Calculated properties

Ag₂Ga₂Zn (Cmc2₁); r2SCAN; resistivity times mean free path along worst axis 17.4 ×10⁻¹⁶ Ω m²
Ge₂LaPd (Immm); r2SCAN; resistivity times mean free path along worst axis 37.1 ×10⁻¹⁶ Ω m²